An O atom (bonded to 1 Al at 1.75 Å, 1 Ga at 1.85 Å and 1 Zn at 1.97 Å; 3.9 Å from the defect's centre; 0.2 Å into the amorphous InGa3Zn2O8 from the interface) at an O vacancy with added 2 H (charge +2; 0.9 Å into the amorphous InGa3Zn2O8 from the interface) in a stack of amorphous Al2O3 on amorphous InGa3Zn2O8 was studied in HSE06 ΔSCF (remark: atoms' shifts narrowly missed their lab check; one small model of the interface; includes a wider rearrangement of the stack), where its O 1s binding energy shift relative to the average inside the defect-free amorphous InGa3Zn2O8 equals -0.17 eV.

Lu,Ta-codoped polar orthorhombic HfO2 (Pca2₁) with 12.5% Lu and 12.5% Ta on the cation sites (no applied stress, Hf24Lu4Ta4O64 quasirandom supercell (one configuration), homogeneous reversal via polar-spacer layer interchange) was studied in GGA-PBEsol (remark: not checked against measurements), where its total energy change on polarization reversal with the dopant configuration frozen equals -4.3 meV per formula unit and its Ps along c (ΔP/2) equals 54.0 μC cm⁻².

the gas-phase dissociation Et2S2 → CH3CHSSCH2CH3 + H (parent molecule: diethyl disulfide) was studied in PBE0-D3(BJ)//ωB97X-D3(BJ) (remark: not checked against measurements), where its BDE(0 K) equals 3.80 eV.

Within PBEsol on HSE06 geometries, a nitrogen–gallium divacancy (V(N)–V(Ga)) in GaN (charge +3, spin 3/2, about Cs symmetry, nucleus: Ga with 4 N at 1.93 to 1.95 Å, 1.94 Å from the atom with the most spin, mean of 2 alike) (remark: a state with opposed spins is lower; the ground state is unsure) is found to have a CQ(⁶⁹Ga) of 10.7 MHz and a net spin within the atom's Voronoi cell of -0.001 electrons.

The reaction N-H* + HfCp2Me2 → N-Hf(C5H5)2Me* + CH4 (HfCp2Me2 = bis(cyclopentadienyl)dimethylhafnium) at a full inhibitor layer of acetic acid (bound by AcOH + NH2* → C2H3O2* + NH3; 4.3 per nm²) on amorphous Si3N4 film surface with NH2 and NH site densities of 4.3 and 4.3 nm⁻², respectively (cell footprint 1.16 nm²) was studied in r2SCAN+rVV10 (remark: not checked against measurements; its edge-sharing tetrahedra may be unusually reactive; one patch of a glass that a learned potential made; the slab has a lower form), where its reaction energy to the adsorbed products, relative to the separated reactants equals 0.71 eV and its ΔE, separated reactants → separated products equals -0.53 eV.

The ligand transfer F* + Ga(CH3)3 → CH3* + GaF(CH3)2, which hands CH3 to a top Al atom (originally bonded to 3 O and 3 F) on fluorinated α-Al2O3(0001), θ(F) = 15.3 nm⁻² (simulation cell with a 1.37 nm² cross-section parallel to the surface) was studied in r2SCAN+rVV10, where its transition-state Bader charge of the reacting Al atom equals 2.60 e, its transition-state Bader charge of the reacting F atom equals -0.91 e, its transition-state Bader charge of the reacting Ga atom equals 1.38 e and its transition-state Bader charge of the reacting C atom equals -0.74 e.

Within r²SCAN, an O atom (bonded to 2 In and 1 Ga; 2.89 Å from the defect) at interstitial H (charge +1; as a hydroxyl; nearest metals In at 2.7 Å, In at 2.8 Å, In at 2.8 Å, Ga at 3.0 Å and In at 3.2 Å) in amorphous In-Ga oxide (In:Ga = 3:1) (remark: such values missed their lab check; a learned potential made the glass; includes a lasting rearrangement of the glass) is found to have a ¹⁷O quadrupole coupling constant (C_Q) of 5.88 MHz and an asymmetry parameter of the nuclear quadrupole interaction of 0.32.

An ordered monolayer of the thiol C8H18S (R-SH → RS* + ½ H2, R = octyl) on bare Cu(111) (3.64 molecules per nm², 1 per cell) was studied in r2SCAN+rVV10 on rev-vdW-DF2 geometries (remark: this kind of calculation missed its lab check; without the metal adatoms that real thiolates bind; such changes were mostly too negative), where its overlayer-induced change in work function ΔW equals -1.05 eV.

gaseous MoCp(CO)(NO) (name: carbonyl(cyclopentadienyl)(nitrosyl)molybdenum) was studied in ωB97M-V//ωB97X-D3(BJ), where its Mo 4d contribution to the orbital from which the electron is removed in vertical ionisation equals 70 %, its C 2p contribution to the orbital from which the electron is removed in vertical ionisation equals 17 %, its O 2p contribution to the orbital from which the electron is removed in vertical ionisation equals 9 % and its r.m.s. radius of the orbital that loses an electron on vertical ionisation equals 1.7 angstrom.

The initial uptake of bis(cyclopentadienyl)dimethylhafnium after the inhibitor 3-hexyne (100 Pa; a layer with a one-molecule gap in each cell wherever it stays) on clean W(110) vs. amorphous SiO2 with 4.1 OH/nm² (precursor partial pressure 10 Pa) was studied in transition-state theory on rev-vdW-DF2//r2SCAN+rVV10 (no better than guessing on published processes) (remark: this method missed its lab check on sticking probabilities; first steps on ideal surfaces, not a film's selectivity; one patch of a glass that a learned potential made; the slab has a lower form; this approach missed its lab check on selectivity; uptake on W(110) is rough), where its log10(R_W(110)/R_SiO2) for uptake at 150 °C equals -31.4 and its log10(R_W(110)/R_SiO2) for uptake at 250 °C equals -27.3.

An ordered alloy with aluminum at a site fraction x = 1/8 on the gallium sublattice of AsGa (space group F-43m) (neutral Ga7AlAs8 supercell, space group F-43m) was studied in r²SCAN, where its average lattice constant a (per host unit cell) equals 5.671 angstrom and its (V_alloy − V_host) per Al atom equals 0.2 Å^3.

NTi (space group Fm-3m) (under uniaxial compression along [111], all other stress components relaxed) was studied in r²SCAN, where its ρv² of the softest acoustic phonon as q → 0 (compressive strain ε = 18%) equals 62.0 GPa.

the gas-phase reaction InCl3(AsH3) → InCl3 + AsH3 was studied in ωB97M-V//PBE0-D3(BJ) (remark: this method missed its lab check), where its enthalpy of bond dissociation at 298 K equals 54.1 kJ mol⁻¹, its free energy change ΔG for the reaction at 298 K, 1 bar equals 15 kJ mol⁻¹, its free energy change ΔG for the reaction at 500 K, 1 bar equals -14 kJ mol⁻¹ and its free energy change ΔG for the reaction at 700 K, 1 bar equals -43 kJ mol⁻¹.

Within harmonic transition-state theory on rev-vdW-DF2, the reaction MoH2Cp2* → MoH2(cyclo[CCHCHCHCH])(Cp)* + H* on Si-terminated Mo5Si3(110) (remark: this method missed its lab check on barriers; the saddle has no imaginary mode on a rigid slab) is found to have a log10(kf/s⁻¹) at 200 °C of 5.7, a log10(kf/s⁻¹) at 300 °C of 6.9, a log10(kf/s⁻¹) at 400 °C of 7.7, a log10 of the backward rate constant in site⁻¹ s⁻¹ at 300 °C and unit coverages of -2.0 and a log10 of the reactive sticking probability at 300 °C of 0.0.

the gas-phase dissociative electron attachment e⁻ + InBr → In + Br⁻ was studied in B2GP-PLYP-D3(BJ)//ωB97X-D3(BJ) (remark: not checked against measurements), where its thermochemical reaction threshold ΔE(0 K) equals 0.68 eV.

NZr (space group Fm-3m) (under (111)[11-2] shear, all other stress components relaxed) was studied in r²SCAN (remark: past the first instability in r2SCAN), where its shear stress based on instantaneous area at a shear strain γ of 49% equals 40.4 GPa and its shear stress based on instantaneous area at a shear strain γ of 52.5% equals 39.1 GPa.